Simulation summary

(11-20)-oriented Be$_2$Hf surface (space group P6/mmm), film 11.3 angstroms in thickness by r2SCAN+SOC (remark: doubtful: it includes the strain energy of another functional's geometry) -> γ$_{surf}$ 2.73 J/m^2